DFT results

| crystal | symmetry | theory | bulk modulus [GPa] |
|---|---|---|---|
| CsYS$_{2}$ | R$\bar{3}$m | r2SCAN+rVV10 | 47 |
| marcasite-type NiSe$_{2}$ | Pnnm | r2SCAN+rVV10 | 82 |
| ScCo2RuB2 | Cmmm | DFT (r2SCAN) | 226 |
| BeIn$_{2}$O$_{4}$ | Pnma | DFT (r2SCAN) | 163 |